Within r²SCAN, Ti3B4 in Immm is found to have a spin polarisation of the current, negative for the minority spin of 0.0 %, a lowest plasma frequency of any direction of 3.21 eV, a highest plasma frequency of any direction of 5.18 eV, a mean product of resistivity and mean free path of 14.2 10⁻¹⁶ Ω m², a resistivity times mean free path, along the best axis of 8.6 10⁻¹⁶ Ω m² and a resistivity times mean free path, along the worst axis of 21.4 10⁻¹⁶ Ω m².

Within r²SCAN, ThPd3 in Pm-3m is found to have a spin polarisation of the current, negative for the minority spin of 0.0 %.

Within r²SCAN+rVV10, Y8Ru4N3 in P4/mmm is found to have a spin polarisation of the current, negative for the minority spin of 0.0 %, a root-mean-square Fermi velocity of 5.01 10⁵ m/s, a lowest plasma frequency of any direction of 1.02 eV, a resistivity times mean free path of 17.3 10⁻¹⁶ Ω m², a resistivity times mean free path, along the best axis of 11.9 10⁻¹⁶ Ω m² and a resistivity times mean free path, along the worst axis of 183.0 10⁻¹⁶ Ω m².

Within r²SCAN, Ta3Mo2Se2 in I4/mmm is found to have a spin polarisation of the current, negative for the minority spin of 0.0 %, a lowest plasma frequency of any direction of 1.11 eV, a highest plasma frequency of any direction of 4.52 eV, a resistivity times mean free path of 20.3 10⁻¹⁶ Ω m², a resistivity times mean free path, along the best axis of 14.0 10⁻¹⁶ Ω m² and a resistivity times mean free path, along the worst axis of 189.7 10⁻¹⁶ Ω m².

ZrCuSi2 in P4/nmm was studied in r²SCAN, where its spin polarisation of the current, negative for the minority spin equals 0.0 %, its lowest plasma frequency of any direction equals 3.38 eV, its highest plasma frequency of any direction equals 4.58 eV, its mean product of resistivity and mean free path equals 15.9 10⁻¹⁶ Ω m², its resistivity times mean free path, along the best axis equals 13.7 10⁻¹⁶ Ω m² and its resistivity times mean free path, along the worst axis equals 23.4 10⁻¹⁶ Ω m².

Y3RhAu in R3 was studied in r²SCAN, where its spin polarisation of the current, negative for the minority spin equals 0.0 %, its lowest plasma frequency of any direction equals 1.26 eV, its highest plasma frequency of any direction equals 1.75 eV, its resistivity times mean free path equals 33.4 10⁻¹⁶ Ω m², its resistivity times mean free path, along the best axis equals 24.3 10⁻¹⁶ Ω m² and its resistivity times mean free path, along the worst axis equals 41.0 10⁻¹⁶ Ω m².

CsPd3Bi3 in P63/m was studied in r²SCAN+rVV10, where its spin polarisation of the current, negative for the minority spin equals 0.0 %, its root-mean-square Fermi velocity equals 4.27 10⁵ m/s, its lowest plasma frequency of any direction equals 1.35 eV, its resistivity times mean free path equals 25.8 10⁻¹⁶ Ω m², its resistivity times mean free path, along the best axis equals 10.6 10⁻¹⁶ Ω m² and its resistivity times mean free path, along the worst axis equals 90.2 10⁻¹⁶ Ω m².

Ba2Au2SiAs in P-6m2 was studied in r²SCAN, where its spin polarisation of the current, negative for the minority spin equals 0.0 %.